Simulation summary

Formula; Symmetry; Case; Method; Result; lab value
SnMoSe4; -; Br incorporated on the Se sublattice (next to 2 Mo and 1 Sn) in a sheet, site fraction 1/24; r2SCAN meta-GGA; "lattice parameter a 3.513 Å; lattice parameter b 6.571 Å; vertical distance between the top and bottom atoms 4.130 Å; change in the in-plane area per atom 1.647 %"; -
HfSnS2Te2; #74; -; DFT (PBEsol); "lattice parameter a 7.734 Å; lattice parameter b 7.755 Å; c 10.64 Å"; -
wurtzite-derived Mg2PN3; -; Ti incorporated on the Mg sublattice, site fraction 1/12; HSE06 hybrid DFT; "lattice parameter a 9.745 Å; lattice parameter b 5.664 Å; c 4.701 Å; ⟨dNN⟩ (dopant site, 4-fold coordination) 2.164 Å; volumetric strain based on volume per atom 0.614 %"; -
RbFeS2; #12; Br incorporated on the S sublattice (2-fold site), site fraction 1/20; DFT (PBEsol); "lattice parameter a 8.518 Å; lattice parameter b 11.43 Å; c 5.170 Å; ⟨dNN⟩ (dopant site, 2-fold coordination) 2.426 Å; volumetric strain based on volume per atom 1.296 %"; -
tetragonal SrTiO3; #140; Ba incorporated on the Sr sublattice, site fraction 1/8; r2SCAN meta-GGA; "lattice parameter a 5.549 Å; c 7.849 Å; ⟨dNN⟩ (dopant site, 12-fold coordination) 2.809 Å; volumetric strain based on volume per atom 0.899 %"; -
In4As3Sb; P1; Sn substituting for Sb, 1 in 4; r2SCAN meta-GGA; "lattice parameter a 6.227 Å; lattice parameter b 7.579 Å; c 11.66 Å; ⟨dNN⟩ (dopant site, 4-fold coordination) 2.775 Å; volumetric strain based on volume per atom -0.229 %"; -
Li2MgI4; #65; Br incorporated on the I sublattice (5-fold site), site fraction 1/16; HSE06 hybrid DFT; "lattice parameter a 8.482 Å; lattice parameter b 12.00 Å; c 4.185 Å; ⟨dNN⟩ (dopant site, 5-fold coordination) 2.829 Å; volumetric strain based on volume per atom -1.388 %"; -
WMo3S4Te4; #8; -; r2SCAN+D3(BJ); "lattice parameter a 27.46 Å; lattice parameter b 3.354 Å; c 5.785 Å"; -
SrPdSb; I41md; Na substituting for Sr, 1 in 10; r2SCAN meta-GGA; "lattice parameter a 4.543 Å; c 15.70 Å; ⟨dNN⟩ (dopant site, 12-fold coordination) 3.457 Å; volumetric strain based on volume per atom -0.503 %"; -
wurtz-stannite Cu2HgSiSe4; -; Mo incorporated on the Cu sublattice, site fraction 1/8; r2SCAN meta-GGA; "lattice parameter a 8.149 Å; lattice parameter b 6.830 Å; c 6.612 Å; ⟨dNN⟩ (dopant site, 4-fold coordination) 2.449 Å; volumetric strain based on volume per atom 2.095 %"; -
Hg3S2Se; #9; -; r2SCAN meta-GGA; "lattice parameter a 7.361 Å; lattice parameter b 12.76 Å; c 7.357 Å; density 7.590 g/cm³; average nearest-neighbor distance ⟨dNN⟩ 2.582 Å; conventional-cell β 109.4 °"; -
Tl4SiS4; #9; Cd incorporated on the Tl sublattice (site 1 of 4), dopant: Cd, 12.5%; r2SCAN meta-GGA; "lattice parameter a 13.36 Å; lattice parameter b 11.06 Å; c 7.439 Å; ⟨dNN⟩ (dopant site, 9-fold coordination) 3.275 Å; volumetric strain based on volume per atom -1.530 %"; -
Ba3In2Bi4; #12; -; r2SCAN meta-GGA; "lattice parameter a 18.01 Å; lattice parameter b 4.922 Å; c 8.403 Å; density 6.955 g/cm³; average nearest-neighbor distance ⟨dNN⟩ 3.206 Å; conventional-cell β 108.7 °"; -
Al4NP2Sb; #25; -; r2SCAN meta-GGA; "lattice parameter a 3.795 Å; lattice parameter b 3.822 Å; c 10.53 Å; density 3.325 g/cm³; average nearest-neighbor distance ⟨dNN⟩ 2.264 Å; average distance from Sb to its 4 nearest neighbors 2.572 Å"; -
TaIr5Al4; #123; Ti incorporated on the Ta sublattice, site fraction 1/4; r2SCAN meta-GGA; "lattice parameter a 2.939 Å; c 16.02 Å; ⟨dNN⟩ (dopant site, 12-fold coordination) 2.848 Å; volumetric strain based on volume per atom -0.189 %"; -
Ti2CrTa3C6; #2; Si incorporated on the C sublattice (next to 2 Cr, 3 Ta and 1 Ti), site fraction 1/12; DFT (PBEsol); "lattice parameter a 3.119 Å; lattice parameter b 5.360 Å; c 8.082 Å; ⟨dNN⟩ (dopant site, 6-fold coordination) 2.361 Å; volumetric strain based on volume per atom 4.022 %"; -
Ti2In2N; #166; -; r2SCAN meta-GGA; "lattice parameter a 3.128 Å; c 29.10 Å"; -
UB2C; #166; -; DFT (PBEsol); "lattice parameter a 6.497 Å; c 10.53 Å"; a = 6.537, c = 10.784 Å (β, rhombohedral, powder x-ray diffraction)
NaCl-type ScS; -; Re incorporated on the Sc sublattice, site fraction 1/16; r2SCAN meta-GGA; "lattice parameter a 5.241 Å; ⟨dNN⟩ (dopant site, 6-fold coordination) 2.537 Å; volumetric strain based on volume per atom 1.337 %"; -
YRuAl11; #12; Lu incorporated on the Y sublattice, site fraction 1/4; r2SCAN meta-GGA; "lattice parameter a 5.196 Å; lattice parameter b 12.61 Å; c 7.022 Å; ⟨dNN⟩ (dopant site, 20-fold coordination) 3.331 Å; volumetric strain based on volume per atom -0.308 %"; -
Ti3ZrO; #221; -; r2SCAN meta-GGA; "lattice parameter a 4.245 Å; density 5.444 g/cm³; average nearest-neighbor distance ⟨dNN⟩ 2.298 Å; average distance from Ti to its 2 nearest neighbors 2.123 Å"; -
orthorhombic SrHfO3; #62; Ca incorporated on the Hf sublattice, site fraction 1/8; r2SCAN meta-GGA; "lattice parameter a 5.836 Å; lattice parameter b 8.226 Å; c 5.792 Å; ⟨dNN⟩ (dopant site, 6-fold coordination) 2.235 Å; volumetric strain based on volume per atom 1.824 %"; -
Pd3AuP8; #148; S incorporated on the P sublattice (next to 1 P and 3 Pd), dopant: S, 12.5%; r2SCAN meta-GGA; "lattice parameter a 8.324 Å; c 9.896 Å; ⟨dNN⟩ (dopant site, 4-fold coordination) 2.429 Å; volumetric strain based on volume per atom 1.577 %"; -
Sc9ZrIn2; P4/mmm; Hf substituting for Sc (site 1 of 4), 1 in 18; r2SCAN meta-GGA; "lattice parameter a 4.516 Å; c 13.81 Å; ⟨dNN⟩ (dopant site, 12-fold coordination) 3.201 Å; volumetric strain based on volume per atom -0.437 %"; -